DFT results

According to rev-vdW-DF2//r²SCAN+rVV10, the reaction Br(surface) + HF(g) → F(surface) + HBr(g) on partially F-substituted Si(100)-(2×1):Br (one Br per dimer atom, 5.1 Br nm⁻² exchanged for F) (surface unit cell of 1.18 nm²) (remark: r2SCAN+rVV10 missed its lab check on metals) has an average reaction energy from zero to this coverage of -0.10 eV and an average ΔE of reaction over the coverage range from 3.4 per nm² to the present coverage of -0.05 eV.